amorphous SiO$_2$ with 4.1 OH/nm², reaction O-H* + (O)2Si(SiCl3)Cl* → (O)3Si(SiCl3)* + HCl (later ligand exchange; following O-H* + Si2Cl6 → O-Si(SiCl3)Cl2* + HCl and then O-H* + O-Si(SiCl3)Cl2* → (O)2Si(SiCl3)Cl* + HCl; the grafted Si is bonded to two O of the surface; SiCl3 = trichlorosilyl), 1.45 nm² surface cell; r2SCAN+rVV10 (remark: one patch of a glass that a learned potential made); d(H–Cl) at the TS (bond formed): 1.78 Å; d(Si–O) at the TS (bond formed): 1.98 Å; R(O-H) in the transition-state geometry, bond broken: 1.05 Å; R(Si-Cl) in the transition-state geometry, bond broken: 2.80 Å; lower bound on the imaginary frequency of the transition state: 98 1/cm
Si(100)-(2×1) with H-Si-Si-H surface dimers, reaction Si-H* + SiCl4 → Si-SiCl3* + HCl (ligand exchange on a hydrogen-ended surface), 1.18 nm² surface cell; r2SCAN+rVV10; d(H–Cl) at the TS (bond formed): 1.97 Å; R(Si-Si) in the transition-state geometry, new bond: 2.77 Å; R(Si-H) in the transition-state geometry, bond broken: 1.76 Å; R(Si-Cl) in the transition-state geometry, bond broken: 3.04 Å; lower bound on the imaginary frequency of the transition state: 458 1/cm